First-principles data

- Li3BO (R-3m), spin-orbit: if heavy: r2SCAN meta-GGA logarithmic mean energy of the phonons that couple in r2SCAN, with any correction for spin-orbit coupling 56.9 meV, London penetration depth without defects in r2SCAN, with any correction for spin-orbit coupling 99 nm, coherence length without defects in r2SCAN, with any correction for spin-orbit coupling 66 nm, spread of the superconducting gap over the Fermi surface in r2SCAN, with any correction for spin-orbit coupling 171 %, product of λ and the phonons' mean square energy in r2SCAN, with any correction for spin-orbit coupling 2215 meV²
- Zr2NbC3 (P63/mmc), spin-orbit: if heavy: r2SCAN meta-GGA logarithmic mean energy of the phonons that couple in r2SCAN, with any correction for spin-orbit coupling 32.3 meV, London penetration depth without defects in r2SCAN, with any correction for spin-orbit coupling 85 nm, coherence length without defects in r2SCAN, with any correction for spin-orbit coupling 7 nm, spread of the superconducting gap over the Fermi surface in r2SCAN, with any correction for spin-orbit coupling 49 %, product of λ and the phonons' mean square energy in r2SCAN, with any correction for spin-orbit coupling 2120 meV²